Simulation summary

## Si3H8 on EtCp-precovered (1.9 nm⁻²) Ni/Si-terminated NiSi(111), periodic surface cell of 1.54 square nanometres
rev-vdW-DF2 results
nearest-neighbour Si_ads–Ni_surf distance: 2.32 Å
shortest Si_ads–Si_surf distance: 2.52 Å
nearest-neighbour H_ads–Si_surf distance: 1.80 Å
nearest-neighbour H_ads–Ni_surf distance: 1.53 Å
maximum Si-H bond length within the adsorbate: 1.79 Å
maximum Si-Si bond length within the adsorbate: 2.37 Å

## SiH2CH3 adsorbed on Ni-terminated δ-Ni2Si(100) (axes b < a < c) precovered with 2.9 CH2CHCH2 per nm², 1.05 nm² cell
rev-vdW-DF2 results
remark: the layer rearranges into a higher form than its reference, and a lower one may exist
nearest-neighbour Si_ads–Ni_surf distance: 2.25 Å
nearest-neighbour H_ads–Ni_surf distance: 1.62 Å
C-H bond length of the adsorbed species: 1.10 Å
C-Si bond length of the adsorbed species: 1.89 Å
maximum Si-H bond length within the adsorbate: 1.69 Å